Simulation summary

r2SCAN predicts that cubic Pt(100) surface (Fm-3m, No. 225) (terminated by Pt over Pt) has a surface energy of 2.09 J/m2. As measured, Pt (Fm-3m) has a mean surface energy of 2.28 J/m² (at the melting point).
r²SCAN with HSE06 band edges gives a manganese-on-aluminum substitution in andalusite (Al2SiO5) (crystallographic site 4e, x/a = 0, y/b = 0, z/c = 0.24) an emission width at 300 K (hole capture at charge -1) of 0.84 eV.